Simulation summary

## amorphous InGaZnO4 (a-InGaZnO4), O atom (bonded to 2 In, 1 Ga and 1 Zn; 3.22 Å from the defect) at an O vacancy holding two H (charge +2; as one H on metal and a hydroxyl; the missing O was bonded to 3 In and 1 Zn; nearest metals In at 1.8 Å, Zn at 2.0 Å, In at 2.4 Å, In at 2.6 Å and Ga at 3.5 Å)
DFT-r2SCAN results
remark: such values missed their lab check; a learned potential made the glass; includes a lasting rearrangement of the glass
¹⁷O quadrupole coupling constant (C_Q): -3.11 MHz
quadrupolar asymmetry: 0.80